Simulation summary

Formula, Space group, Case, Functional, Distance between Sb and its nearest neighbor Se in the +4 charge state [Å], Magnitude of the Sb displacement from its lattice site for defect charge +4 [Å], Distance between Sb and its nearest neighbor Se in the +3 charge state [Å], Magnitude of the Sb displacement from its lattice site for defect charge +3 [Å], Distance between Sb and its nearest neighbor Zn in the +1 charge state [Å], Magnitude of the Sb displacement from its lattice site for defect charge +1 [Å]
ordered Mg0.25Zn0.75Se, P-43m, "antimony dopant on a selenium site, atomically ordered alloy", DD-RSH-CAM, 2.61, 1.58, 2.66, 1.18, 2.60, 0.66